Bi2Ge4Se7 (Cm); r2SCAN+D4, an upper bound; stabilisation energy of the polar phase relative to the non-polar reference: 15.2 meV atom⁻¹; polarization switching barrier: 15.2 meV atom⁻¹
MnAlGe (Imm2, #44); r²SCAN; bulk modulus K: 82 GPa
YGeSbTe4 (Pnma, #62); r²SCAN; average volume per atom: 34.7 A^3/atom
TbBO3 (C2/c, #15); r²SCAN; rigidity modulus: 104 GPa; Young's modulus: 261 GPa